Computed values

According to LAK ΔSCF on r2SCAN geometries, the metal atom (of those within 4 Å) whose 1s level changes most at an O vacancy (charge +2) in amorphous InGaZnO4 of low density (5.24 g/cm³) (remark: not checked against measurements; a learned potential made the glass; some sites include a lasting rearrangement of the glass) has a Ga 2p binding energy shift scatter (1σ, 7 sites where the selected atom is Ga) of 0.66 eV.